A substitutional silver impurity at the zinc site in Ba2Zn in I4/mmm (1 out of 9) was studied in HISS, where its N(E) within ~0.4 eV of EF equals 0.856 states/eV per atom.
Within DFT (PBEsol), Cd substituting for Zn (site 1 of 5) in Mg3Zn5Se4Te4 in Pm (1 in 10) is found to have a computed max. energy gap near EF of 1.045 eV and a computed highest occupied to lowest unoccupied eigenvalue gap of 1.045 eV.
Within DFT-LDA, a substitutional yttrium impurity at the ruthenium site in Ru2B3 in P63/mmc (25% Y-doped) is found to have a N(E) within ~0.4 eV of EF of 0.281 states/eV per atom.
Within HSE12s, an aluminium nitride(110) slab in P42/mnm (5.6-Å-thick slab) is found to have an IP of 6.84 eV. In the lab, AlN (P63mc) shows an ionisation energy of 9.5 eV (air-exposed epitaxial film, unchanged after sputter and anneal, synchrotron ARUPS).
Within HSE06 hybrid DFT, MoPt2Si3 in Pmc21 is found to have a N(E) within ~0.4 eV of EF of 0.158 states/eV per atom.
Within HSE06 hybrid DFT, Ti2PdN in P63/mmc is found to have a computed VBM–CBM gap of 0.00 eV.
Within vdW-DF-cx, a La4N2O(11-20) slab in R-3m (9.1-Å-thick slab) (remark: doubtful: it includes the strain energy of another functional's geometry) is found to have an E_surf of 1.34 J/m^2.
A substitutional indium impurity at the molybdenum site in β-molybdenum diboride (25% In-doped) was studied in r²SCAN-L, where its N(E) within ~0.4 eV of EF equals 0.281 states/eV per atom.